{"compound": "hydroxylated α-cristobalite SiO₂(101) (single silanols, 4.9 OH/nm²)", "system": "reaction Ge-O-H* + ZrCl4 → Ge-O-ZrCl3* + HCl (next cycle's ligand exchange; following O-H* + GeCl4 → O-GeCl3* + HCl and then O-GeCl3* + H2O → O-GeCl2(OH)* + HCl and then O-GeCl2(OH)* + H2O → O-GeCl(OH)2* + HCl and then O-GeCl(OH)2* + H2O → O-Ge(OH)3* + HCl; the grafted Ge is bonded to one O of the surface), lateral cell size 1.63 nm²", "method": "r²SCAN+rVV10", "remark": "this method missed its lab check on barriers; a lower path may exist", "E(TS) − E(adsorbed reactants) [eV]": 1.01, "E_TS relative to the separated reactants [eV]": -0.56, "reverse barrier from the adsorbed products [eV]": 0.23, "overall barrier height including desorption, max(E_j − E_i) over all states i and later states j [eV]": 1.32}